{"compound": "ScTiIr", "space_group": "P31m, #157", "method": "DFT-HSE06", "average DOS within approximately ±0.4 eV of the Fermi level [states/eV per atom]": 0.752}
{"compound": "Ti6Al2P", "space_group": "P-62m, #189", "method": "DFT-r2SCAN", "average DOS within approximately ±0.4 eV of the Fermi level [states/eV per atom]": 0.815}
{"compound": "LaScC", "space_group": "Pmmn, #59", "system": "neutral point defect Sc_i, cell size N_atoms = 36", "method": "DFT-PBEsol", "average DOS within approximately ±0.4 eV of the Fermi level [states/eV per atom]": 0.848}
{"compound": "L1₂-ordered Pt3Ag", "system": "point defect Li_Pt, doped with 8.33% lithium", "method": "DFT-PBEsol", "average DOS within approximately ±0.4 eV of the Fermi level [states/eV per atom]": 0.861}
{"compound": "La2CoAl8", "space_group": "P4/mmm, #123", "system": "neutral point defect v_Al (site 3 of 3), cell size N_atoms = 33", "method": "vdW-DF-cx", "average DOS within approximately ±0.4 eV of the Fermi level [states/eV per atom]": 0.427}
{"compound": "WRh3", "space_group": "P6_3/mmc, #194", "system": "point defect Sn_W, doped with 16.7% tin", "method": "DFT-r2SCAN", "average DOS within approximately ±0.4 eV of the Fermi level [states/eV per atom]": 0.681}
{"compound": "Mo2NiAl5", "space_group": "P4/mmm", "system": "neutral Ni vacancy, 32-atom cell", "method": "DFT-r2SCAN", "average DOS within approximately ±0.4 eV of the Fermi level [states/eV per atom]": 0.438, "degree of spin polarisation around E_F [%]": -41.60, "M_tot per cell [μB]": 2.423, "largest atomic spin magnetic moment [μB]": 0.653}
{"compound": "MgPt6Pd", "space_group": "Fm-3m, #225", "method": "DFT (LDA)", "average DOS within approximately ±0.4 eV of the Fermi level [states/eV per atom]": 1.010}
{"compound": "Ba2Ag6As5", "space_group": "I4/mmm", "system": "neutral Ag vacancy (4-fold site), 26-atom cell", "method": "r2SCAN+SOC", "average DOS within approximately ±0.4 eV of the Fermi level [states/eV per atom]": 0.264}
{"compound": "Ir3Ge", "space_group": "I4/mcm, #140", "method": "optB88-vdW", "average DOS within approximately ±0.4 eV of the Fermi level [states/eV per atom]": 0.686}
{"compound": "HfZrNi3", "space_group": "Cmc21", "method": "r2SCAN+rVV10", "average DOS within approximately ±0.4 eV of the Fermi level [states/eV per atom]": 0.902, "Zr2Ni3–Hf2Ni3 mixing energy (Cmce endmembers as reference) [meV per atom]": 1.318}
{"compound": "Pd3B", "space_group": "Pnma, #62", "system": "point defect Co_Pd (14-fold site), sublattice concentration 1/24", "method": "DFT-PBEsol", "average DOS within approximately ±0.4 eV of the Fermi level [states/eV per atom]": 0.466, "degree of spin polarisation around E_F [%]": -15.53, "M_tot per cell [μB]": 1.129, "largest atomic spin magnetic moment [μB]": 1.208}